When cyclo[C(CH₃)CH₂CH₂CHCH] on ZrSi₂(021), Si-terminated, axes c < a < b is calculated with RPBE//rev-vdW-DF2 (remark: the same calculation in rev-vdW-DF2 missed its lab check), the E_f (vs. CH₄(g), H₂(g)) is 6.39 eV.

When the V_Cd defect in cubic CdTe (net spin 1 μB at charge -1 and 0 μB at charge -2) is calculated with HISS (remark: one charge is never the lowest (negative U); from an extrapolated curve; such values missed their lab check), the E_rel (q = -1, from the q = -2 geometry) is 0.26 eV and the Huang–Rhys S of the final charge state -1 after a vertical transition at the geometry of charge state -2 is 35.

We ran HSE06 on r2SCAN geometries on a Zn atom (bonded to 4 O; 3.19 Å from the defect) at interstitial H (charge -1; as H on metal; nearest metals Ga at 1.6 Å, Ga at 2.7 Å, Ga at 2.9 Å, Zn at 3.2 Å and Zn at 3.4 Å) in amorphous 1:2:1 indium-gallium-zinc oxide (remark: such values missed their lab check; a learned potential made the glass; usually not the lowest form at this charge) and found that its QCC C_Q for Zn-67 is -23.3 MHz.

When vacancy-mediated sodium diffusion in tetragonal IrO₂ (space group P4₂/mnm, tetragonal) (on Ir's site, paired with a vacancy of Ir) is calculated with DFT-r2SCAN (remark: not checked against measurements; a structure wasn't relaxed in its final electronic state), the vacancy–solute binding energy, positive for attraction is 0.05 eV.

We ran RPBE on r2SCAN geometries on the Cd_N defect in tetragonal Ti₂N (space group P4₂/mnm, tetragonal) (rich limits set by the pure elements or spontaneous vacancies, ignoring other compounds) (remark: not checked against measurements) and found that its Cd impurity formation energy in the Ti-rich limit, referenced to bulk Cd is 5.41 eV and its Cd impurity formation energy in the N-rich limit, referenced to bulk Cd is 8.96 eV.

We ran r2SCAN+rVV10 on a shorted metal-insulator-metal capacitor with WSi₂(110) electrodes and a wurtzite AlN(0001) dielectric (8 cation planes thick, tetragonal WSi2 strained to fit the film, abrupt single-domain model, polarized from bottom to top, with one N moved from the film's outermost layer into the electrode at the bottom interface, one per 75 Å², neutral cell, planes counted from the interface that the polarization points away from) (remark: not checked against measurements; an electrode reconstructed) and found that its band shift due to the defect at cation plane 1, relative to E_F is -0.19 eV, its band shift due to the defect at cation plane 2, relative to E_F is -0.09 eV, its band shift due to the defect at cation plane 3, relative to E_F is -0.07 eV, its band shift due to the defect at cation plane 4, relative to E_F is -0.06 eV, its band shift due to the defect at cation plane 5, relative to E_F is -0.05 eV and its band shift due to the defect at cation plane 6, relative to E_F is -0.05 eV.

We ran DFT-r2SCAN on θ-CuAl₂(001)/WC-type TaN(0001) coincidence interface with Al and Ta terminations respectively, Mn on an Al site (one solute atom per 1.08 nm², matched at 3:15 surface cells, rotated by 15°, TaN strained by 0.1% and -3.7%) (remark: not checked against measurements; an idealized interface, with no sites tried inside the TaN) and found that its lowest segregation energy, referenced to a substitutional site in bulk CuAl₂ (negative values favour segregation) is -0.32 eV.

We ran harmonic transition-state theory on optB88-vdW//rev-vdW-DF2 on the reaction Mo(acac)3* + O* → Mo(acac)2* + CH3C(O)2CHC(CH3)O* on Mo(110) precovered with 6.8 O per nm² (1.75 nm² cell, acac: acetylacetonate) (remark: the same calculation in rev-vdW-DF2 missed its lab check on clean surfaces' barriers; a lower path, on which other bonds change too, may exist; may be too fast, as any rise to the separated fragments isn't counted) and found that its log10 of the forward rate coefficient in s⁻¹ per surface site at 200 °C, for unit coverages of the reactants is -5.9, its log10 of the forward rate coefficient in s⁻¹ per surface site at 300 °C, for unit coverages of the reactants is -2.6 and its log10 of the forward rate coefficient in s⁻¹ per surface site at 400 °C, for unit coverages of the reactants is -0.2.

When Au on Mo's site in 2H-MoSe2 (space group P63/mmc) is calculated with DD-RSH-CAM, the luminescence band width at 300 K for capture of an electron by the defect with charge 0 is 0.22 eV.

We ran DFT-r2SCAN on an added O atom (bonded to 5 Ti at 2.12 to 2.29 Å; in the electrode's outer plane) at O on N's site (in the electrode's outer plane) in a stack of TiN(001)/a-SiO₂/TiN(001) stack with 1.7 extra O atoms per nm² (remark: one small model of the interface) and found that its ground-state Bader charge of O is -1.40 e.

We ran DFT-HSE06 on the Ta_Si defect in 4H-SiC (4H polytype, charge -1, spin 1, on the quasi-cubic site of Si, about C3v symmetry, nucleus: C with 3 Si at 1.83 to 1.84 Å and 1 Ta at 2.07 Å, 2.07 Å from the atom with the most spin, mean of 3 alike) (remark: rough, as it's sensitive to the k-mesh) and found that its principal ¹³C hyperfine coupling constant of smallest magnitude is -3.69 MHz, its intermediate-magnitude principal value of the ¹³C hyperfine tensor is -7.03 MHz, its largest-magnitude principal value of the ¹³C hyperfine tensor is -7.93 MHz and its core polarisation term of the ¹³C isotropic HFCC is 0.29 MHz.

We ran r2SCAN molecular dynamics on one impact of a neutral 50 eV Ar atom on α-cristobalite SiO2(101) with 2.4 OSiMe3 and 2.4 OH per nm² (incident along the normal, on a line that passes 1.79 Å from H 0.4 Å above the top and 1.19 Å from H 0.1 Å below the top, slab at 0 K, depths below the host's highest atom, negative above it) (remark: one trajectory, not a mean) and found that its net potential-energy increase ΔE_p after 423 fs is 15.99 eV.

We ran ωB97X-D3(BJ) on the homogeneous gas-phase protolytic reaction between TaCl₄I and HI producing TaCl₃I₂ and HCl and found that its ΔS‡ (298 K, 1 bar, singlet path, vs. separated reactants) is -153.5 J/(mol K) and its change in zero-point energy on going from the free reactants to the singlet transition state is -2.7 kJ mol⁻¹.

We ran LAK on r2SCAN geometries on an O atom (bonded to 2 In and 2 Zn; 3.50 Å from the defect) at an O vacancy with one H 3.4 Å away (charge -1; as H on metal; the missing O was bonded to 2 In, 1 Ga and 1 Zn; the metals nearest to the vacant site are In at 1.5 Å, In at 1.8 Å, In at 2.6 Å, In at 2.8 Å and Ga at 3.4 Å) in amorphous 2:3:1 indium-gallium-zinc oxide (remark: such values missed their lab check; a learned potential made the glass; metals trap two of the electrons, and in HSE06 such forms are almost never as stable as charge +1; the sign means little, as η is near 1) and found that its ¹⁷O C_Q is 1.19 MHz.

We ran DFT-HSE06 on free-standing hexagonal BN monolayer with one N atom replaced by Hf (remark: the same atoms are lower as another defect; such values missed their lab check) and found that its (1+/0) thermodynamic transition level above the valence band edge is 1.39 eV, its (+1/0) charge transition level relative to the vacuum level is -5.18 eV, its (0/1-) thermodynamic transition level above the valence band edge is 3.94 eV and its (0/-1) charge transition level relative to the vacuum level is -2.63 eV.

We ran DFT-r2SCAN on interstitial hydrogen close to the interface between HfO₂ and GaN(0001) (2.4 Å into the GaN from interface 2, the N face, (000-1), of GaN against HfO2, bonded to 1 N at charge +1, bonded to 3 Ga at charge -1) (remark: one site in one model; shallow levels aren't counted; its depth differs with its charge) and found that its stable charge from the valence band maximum to the conduction band minimum of GaN is 1 e.